{"formula": "AlCaAsO", "sg": "P63mc, #186", "xc": "HSE06", "remark": "doubtful", "average electron effective mass [m_0]": 0.30}